## InGa3O6 in R3
PW91 results
enthalpy of formation: -1.80 eV per atom

## ReVSi4 in C2/m
PET-OMat-S (machine-learned potential) results
lowest ω_opt(Γ) (< 0 if imaginary): 172.7 cm⁻¹